DFT results

| compound | symmetry | case | method | work function [eV] |
|---|---|---|---|---|
| CsCl-type MgRh | Pm-3m, #221 | (110)-oriented surface | DFT-PBE | 4.27 |
| half-Heusler LuPdBi | F-43m | (100) surface | r²SCAN+rVV10 | 3.63 |
| Li2ZrPtSb2 | P-4m2, #115 | (001)-oriented surface | r²SCAN+rVV10 | 3.48 |
| La2Th5Si12 | P6/mmm, #191 | (0001)-oriented surface | r²SCAN+rVV10 | 3.28 |
| BaAu2 | P6/mmm, #191 | (10-12)-oriented surface | DFT-PBE | 3.07 |
| NbPt2 | Immm | (013) surface | DFT-PBE | 4.79 |
| Li2Cu3Ge | R-3m | (0001) surface, another cut | DFT-r2SCAN | 3.76 |
| ThSi | Cmcm | (001) surface | DFT-PBE | 2.94 |
| Ba2Pt | R-3m, #166 | (0001)-oriented surface | DFT-PBE | 2.41 |
| AcMgSi | P63/mmc | (10-12) surface | DFT-r2SCAN | 3.32 |
| L12 Cu3Au | Pm-3m, #221 | (111)-oriented surface | DFT-PBE | 4.86 |
| CsZr2Te3 | P-6m2, #187 | (0001)-oriented surface | DFT-r2SCAN | 1.83 |